DFT results

- HfPdGe (P21/m), (11-3) surface: r2SCAN surface energy 1.71 J/m2
- BeHg4Se5 (I-4), (210) surface plane: r2SCAN surface energy 0.23 J/m2
- TiTa3Si2 (Fmm2), (113) surface: r2SCAN surface energy 2.66 J/m2
- InGeTe3 (P-31m), (0001) surface: r2SCAN+rVV10 surface energy 0.14 J/m2
- Al2GeRu3 (P-3m1), (10-12) surface plane: r2SCAN surface energy 2.20 J/m2
- CsN2Nb (Fd-3m), (100) surface plane: r2SCAN surface energy 1.39 J/m2
- potassium tellurite (P-3), (10-11) surface plane: r2SCAN (remark: perhaps lowered by a distortion) surface energy 0.29 J/m2
- Bi2La4O9 (P1), (1-11) surface plane: r2SCAN surface energy 0.53 J/m2
- ZrPdSn (F-43m), (311) surface: r2SCAN (remark: may be polar) surface energy 1.89 J/m2
- CoPt3 (Pm-3m), (221) surface plane: r2SCAN+rVV10 surface energy 2.37 J/m2
- CaPdSn2 (Cmcm), (010) surface plane: r2SCAN surface energy 0.62 J/m2
- GaSiO3 (I41/a), (110) surface: r2SCAN surface energy 0.83 J/m2
- B2MgNi3 (P6422), (10-11) surface plane, no spin: r2SCAN surface energy 2.39 J/m2
- indium germanate (Fd-3m), (100) surface plane: r2SCAN (remark: may be polar) surface energy 2.77 J/m2
- Ag16B8Ga8S31Se (P1), (101) surface plane: r2SCAN surface energy 0.37 J/m2
- AgInTe4Zn2 (I-4), (102) surface plane: r2SCAN+rVV10 (remark: may be polar) surface energy 0.51 J/m2
- Pd2Tl (Pnma), (210) surface plane: r2SCAN surface energy 0.94 J/m2
- MgNiSi2 (P21/m), (10-1) surface plane, no spin: r2SCAN surface energy 1.15 J/m2
- O6SnSr4 (R-3c), (12-32) surface plane: r2SCAN surface energy 1.07 J/m2
- BN2Zr4 (Cmmm), (010) surface plane: r2SCAN surface energy 1.85 J/m2
- antifluorite dirhodium phosphide, (331) surface plane: r2SCAN surface energy 1.89 J/m2
- Pb7HfSn8Te16 (C2/m), (001) surface: r2SCAN+rVV10 surface energy 0.36 J/m2
- Ag5GeO4 (P21/c), (100) surface plane: r2SCAN surface energy 0.65 J/m2
- BiSb3Se6 (P21/m), (001) surface plane: r2SCAN+rVV10 surface energy 0.22 J/m2